DFT results

Task: estimate the DFT-r2SCAN result for Rh9FeW2 in P4/mmm.
Answer: shortest W–Rh bond length 2.63 Å, dNN(Rh–Rh) 2.69 Å and shortest Fe–Rh bond length 2.70 Å